First-principles data

post-reactive complex for TiBr₄ + Al(CH₃)₃ → Ti(CH₃)Br₃ + Al(CH₃)₂Br (ligand exchange, gas phase), singlet by r²SCAN-D4//ωB97X-D3(BJ) (remark: not checked against measurements) -> relative enthalpy ΔH at 298 K (isolated reactants taken as zero) -54.2 kJ mol⁻¹
gas-phase complex formed between Al(CH₃)₃ and SiF(OH)(OSiH₃)₂ before they react to yield Al(OSiF(OSiH₃)₂)(CH₃)₂ and CH₄, singlet; second reactant: a molecular model of a silanol beside a fluoride; surface modeled: silica by PW6B95-D3(BJ)//ωB97X-D3(BJ) (remark: not checked against measurements) -> relative enthalpy ΔH at 298 K (isolated reactants taken as zero) -71.9 kJ mol⁻¹
reactant-side complex (gas-phase silylation, Ni(CH₂CHCH₂)₂ + Si₂H₆ → Ni(CH₂CHCH₂)(SiH₃) + SiH₃CH₂CHCH₂), singlet by r²SCAN-D4//ωB97X-D3(BJ) (remark: not checked against measurements) -> relative enthalpy ΔH at 298 K (isolated reactants taken as zero) -27.5 kJ mol⁻¹
reactant complex of the gas-phase protolysis MoO2Br2 + HN(CH3)2 → MoO2(N(CH3)2)Br + HBr, singlet by r²SCAN-D4//ωB97X-D3(BJ) (remark: not checked against measurements) -> relative enthalpy ΔH at 298 K (isolated reactants taken as zero) -85.2 kJ mol⁻¹
ligand-transfer intermediate in the gas-phase reaction MoF₆ + BCl₃ → MoClF₅ + BCl₂F, singlet, with both the old and the new bonds by PBE0-D3(BJ)//ωB97X-D3(BJ) (remark: not checked against measurements) -> relative enthalpy ΔH at 298 K (isolated reactants taken as zero) 43.0 kJ mol⁻¹
reactant complex of the gas-phase reaction Ru(dmbd)(CO)2 + cyclo[NHSiH2NHSiH2] → RuH(cyclo[NSiH2NHSiH2])(dmbd)(CO)2, singlet; second reactant: a molecular model of a silazane ring of two Si; surface modeled: silicon nitride; dmbd: 2,3-dimethylbutadiene by PBE0-D3(BJ)//ωB97X-D3(BJ) (remark: not checked against measurements; a structure keeps a stray imaginary mode) -> relative enthalpy ΔH at 298 K (isolated reactants taken as zero) -127.4 kJ mol⁻¹
reactant complex of the gas-phase oxidative addition Rh(C2H4)Cp + NH3 → RhH(C2H4)(NH2)Cp, singlet by ωB97M-V//ωB97X-D3(BJ) (remark: not checked against measurements) -> relative enthalpy ΔH at 298 K (isolated reactants taken as zero) -107.9 kJ mol⁻¹
pre-reaction complex for the gas-phase reaction Mo(CO)₅ + SiH₃OH → MoH(OSiH₃)(CO)₅, singlet; second reactant: a molecular model of a lone silanol, in its smallest model; surface modeled: silica by ωB97M-V//ωB97X-D3(BJ) (remark: not checked against measurements) -> relative enthalpy ΔH at 298 K (isolated reactants taken as zero) -76.0 kJ mol⁻¹
ligand-transfer intermediate in the gas-phase reaction Rh(CH₂CHCH₂)₃ + BH₃ → RhH(CH₂CHCH₂)₂ + BH₂CH₂CHCH₂, singlet, with both the old and the new bonds by PW6B95-D3(BJ)//ωB97X-D3(BJ) (remark: not checked against measurements) -> relative enthalpy ΔH at 298 K (isolated reactants taken as zero) -108.2 kJ mol⁻¹
intermediate minimum on the potential energy surface for the gas-phase oxidative addition Pt(PF₃)₃ + H₂ → PtH₂(PF₃)₃, singlet, with both the old and the new bonds by ωB97M-V//ωB97X-D3(BJ) (remark: not checked against measurements) -> relative enthalpy ΔH at 298 K (isolated reactants taken as zero) -6.4 kJ mol⁻¹
the reactant complex of the gas-phase reaction Ru(C2H5)Cp(CO)2 + Si(O)(OSiH3)3 → Ru(CH3CH)Cp(CO)2 + Si(OH)(OSiH3)3, doublet; second reactant: a molecular model of a non-bridging oxygen, which is an Si-O radical; surface modeled: silica by PW6B95-D3(BJ)//ωB97X-D3(BJ) (remark: not checked against measurements) -> relative enthalpy ΔH at 298 K (isolated reactants taken as zero) -108.0 kJ mol⁻¹
reactant complex of the gas-phase oxidative addition Rh(C2H4)(acac) + SiH2Cl2 → RhH(SiHCl2)(C2H4)(acac), singlet; acac: acetylacetonate by PBE0-D3(BJ)//ωB97X-D3(BJ) (remark: not checked against measurements) -> relative enthalpy ΔH at 298 K (isolated reactants taken as zero) -80.9 kJ mol⁻¹
the reactant complex of the gas-phase protolysis ScCl3 + (CH3)2NNH2 → Sc(CH3N(CH3)NH)Cl2 + HCl, singlet by PW6B95-D3(BJ)//ωB97X-D3(BJ) (remark: not checked against measurements) -> relative enthalpy ΔH at 298 K (isolated reactants taken as zero) -175.3 kJ mol⁻¹
product complex of the gas-phase reaction Ti(N(CH3)2)4 + Si(OH)(NH2)3 → Ti(OSi(NH2)3)(N(CH3)2)3 + HN(CH3)2, singlet; second reactant: a molecular model of a silanol on nitride; surface modeled: silicon nitride by PW6B95-D3(BJ)//ωB97X-D3(BJ) (remark: not checked against measurements) -> relative enthalpy ΔH at 298 K (isolated reactants taken as zero) -124.0 kJ mol⁻¹
the reactant complex of the gas-phase oxidative addition Rh(C2H4)Cp + HI → RhH(C2H4)CpI, singlet by r²SCAN-D4//ωB97X-D3(BJ) (remark: not checked against measurements) -> relative enthalpy ΔH at 298 K (isolated reactants taken as zero) -78.7 kJ mol⁻¹
product complex of the gas-phase reaction HfCpCl3 + Si(NH2)4 → Hf(NH2)CpCl2 + SiCl(NH2)3, singlet; second reactant: a molecular model of an amino group; surface modeled: silicon nitride by PW6B95-D3(BJ)//ωB97X-D3(BJ) (remark: not checked against measurements) -> relative enthalpy ΔH at 298 K (isolated reactants taken as zero) -102.9 kJ mol⁻¹
reactant complex of the gas-phase reaction Ru(EtCp)2 + C6H5OH → Ru(OC6H5)(EtCp) + EtCpH, singlet; second reactant: a molecular model of a phenolic hydroxyl; surface modeled: an oxidised carbon mask, or a resist; EtCpH: 1-ethylcyclopentadiene by ωB97M-V//ωB97X-D3(BJ) (remark: not checked against measurements) -> relative enthalpy ΔH at 298 K (isolated reactants taken as zero) -33.8 kJ mol⁻¹
post-reactive complex for PtF₆ + AlH₃ → PtHF₅ + AlH₂F (ligand exchange, gas phase), triplet by PW6B95-D3(BJ)//ωB97X-D3(BJ) (remark: not checked against measurements; strong spin-orbit coupling is left out) -> relative enthalpy ΔH at 298 K (isolated reactants taken as zero) -682.0 kJ mol⁻¹
complex of WF₆ with atomic hydrogen that precedes the gas-phase abstraction yielding WF₅ and HF, doublet by ωB97M-V//ωB97X-D3(BJ) (remark: not checked against measurements; strong spin-orbit coupling is left out) -> relative enthalpy ΔH at 298 K (isolated reactants taken as zero) 0.8 kJ mol⁻¹
encounter complex of Al(CH₃)₂Cl and SiH₂ preceding the gas-phase insertion that yields Al(SiH₂CH₃)(CH₃)Cl, singlet by PBE0-D3(BJ)//ωB97X-D3(BJ) (remark: not checked against measurements) -> relative enthalpy ΔH at 298 K (isolated reactants taken as zero) -133.6 kJ mol⁻¹
reactant-side complex (gas-phase oxidative addition, IrCl(CO)₂ + SiH₂Cl₂ → Ir(SiH₂Cl)Cl₂(CO)₂), singlet by r²SCAN-D4//ωB97X-D3(BJ) (remark: not checked against measurements) -> relative enthalpy ΔH at 298 K (isolated reactants taken as zero) -59.6 kJ mol⁻¹
the reactant complex of the gas-phase addition WOCl4 + N2H4 → W(NH2NH)(OH)Cl4, singlet by ωB97M-V//ωB97X-D3(BJ) (remark: not checked against measurements) -> relative enthalpy ΔH at 298 K (isolated reactants taken as zero) -83.1 kJ mol⁻¹
post-reaction complex of the silylation Co(CH₂CHCH₂)(CO)₃ + Si₂H₆ → Co(SiH₃)(CO)₃ + SiH₃CH₂CHCH₂ in the gas phase, singlet by PBE0-D3(BJ)//ωB97X-D3(BJ) (remark: not checked against measurements) -> relative enthalpy ΔH at 298 K (isolated reactants taken as zero) -61.6 kJ mol⁻¹
reactant complex of the gas-phase reaction Si(CH3)2(N(CH3)2)2 + SiF(OH)(OSiH3)2 → Si(CH3)2(N(CH3)2)(OSiF(OSiH3)2) + HN(CH3)2, singlet; second reactant: a molecular model of a silanol beside a fluoride; surface modeled: silica by r²SCAN-D4//ωB97X-D3(BJ) (remark: not checked against measurements) -> relative enthalpy ΔH at 298 K (isolated reactants taken as zero) -54.2 kJ mol⁻¹